DFT results

BaBi₂O₄ (C2/m, No. 12) was studied in r²SCAN+rVV10, where its elastic stiffness constant C44 equals 22.1 GPa, its elastic stiffness constant C55 equals 18.1 GPa, its elastic stiffness constant C66 equals 12.4 GPa, its elastic stiffness constant C15 equals 4.7 GPa, its elastic stiffness constant C25 equals 2.2 GPa and its elastic stiffness constant C35 equals 8.0 GPa. LaZrSn (I4/mmm, No. 139) was studied in r²SCAN, where its Vzz(La) equals -1.32 ×10²¹ V/m², its asymmetry parameter of the electric field gradient at La equals 0.00, its magnitude of the La quadrupole coupling constant equals 6.57 MHz, its maximum lanthanum nuclear quadrupole resonance (NQR) frequency equals 1.41 MHz, its Vzz(Zr) equals 2.14 ×10²¹ V/m² and its asymmetry parameter of the electric field gradient at Zr equals 0.16. Within r²SCAN+U, Ba₂Sr₆MnTi₇O₂₄ (Cmm2, No. 35) is found to have a ΔEf of -3.33 eV atom⁻¹. BaCuSi₂P₃ (P2₁/m, No. 11) was studied in r²SCAN, where its conduction-band effective mass equals 0.40 m_0. Ra₂LuTaO₆ (Fm3̄m, No. 225) was studied in HSE, where its calculated smallest direct gap equals 5.12 eV, its calculated Eg^SOC equals 4.96 eV and its calculated SOC-corrected minimum direct gap equals 4.96 eV. C₁₉H₃₁ClN₂O (P1, No. 1) was studied in r²SCAN + spin-orbit coupling, where its valence-band spin splitting equals 7 meV and its conduction-band spin splitting Δc equals 0.00 meV. CH5MnO4P (Pnma) was studied in r²SCAN+rVV10 (remark: elastically unstable), where its elastic stiffness constant C11 equals 24.0 GPa, its elastic stiffness constant C12 equals 7.6 GPa, its elastic stiffness constant C13 equals 8.1 GPa, its elastic stiffness constant C22 equals 82.3 GPa, its elastic stiffness constant C23 equals 19.9 GPa and its elastic stiffness constant C33 equals 74.0 GPa. Within r²SCAN+rVV10, C₂₁H₁₉N₃O₄ (P1, No. 1) is found to have a hole mass along an axis tilted 5° from [110] of 6.6 m_0 and a hole mass along an axis tilted 22° from [11̄0] of 10 m_0. C15H15BrN2O3 (P-1) was studied in HSE, where its calculated smallest direct gap equals 3.99 eV and its calculated Eg^SOC equals 3.91 eV. Within r²SCAN, Nb₃Rh₂Pd (P4/mmm, No. 123) is found to have a L* (CIELAB colour) of 84, a CIELAB a* of -3, a yellowness (b*) of 6 and a colour coordinate C* (CIELAB) of 6. MgHgPtO₄ (Imma, No. 74) was studied in r²SCAN, where its V/N equals 12.5 Å³/atom. Within r²SCAN, SmFe₄Al₈ (I4/mmm, No. 139) is found to have an average Bader charge of Sm of 1.33 e, an average Bader charge of Fe of -1.77 e and an average Bader charge of Al of 0.72 e. 119Sn Mössbauer spectroscopy of SrLa₅Sn₃ (P6₃/mcm, No. 193) was studied in r²SCAN, where its Sn isomer shift relative to CaSnO₃ or SnO₂ equals 1.84 mm/s, its tin quadrupole splitting Δ equals -0.28 mm/s, its Vzz(Sn) equals 3.24 ×10²¹ V/m² and its asymmetry parameter of the electric field gradient at Sn equals 0.45. Ruddlesden-Popper BaLa₂Fe₂O₇ was studied in r²SCAN+U, where its DOS effective mass md* of the conduction band equals 24 m_0, its conduction band effective density of states Nc at 300 K equals 2.9e+21 cm^-3, its energy of the next same-spin conduction band above the lowest conduction band equals 0.00 eV, its hole effective mass mp* equals 1.1 m_0, its effective hole mass for density of states calculations equals 2.9 m_0 and its effective density of states for holes at T = 300 K equals 1.2e+20 cm^-3. LaNCl3 (P-1) was studied in r²SCAN, where its r2SCAN-calculated gap in the absence of spin-orbit effects equals 4.53 eV. Within r²SCAN, Sr₂AgGa₃Sn₄ (P4̄m2, No. 115) is found to have an occupation n_4d per Ag atom of 9.8, a normalized first moment of the occupied Ag 4d projected density of states about EF of -5.19 eV, an occupation n_4s per Ga atom of 1.2, a normalized first moment of the occupied Ga 4s projected density of states about EF of -6.66 eV, an occupation n_4p per Ga atom of 2.3 and a normalized first moment of the occupied Ga 4p projected density of states about EF of -3.74 eV.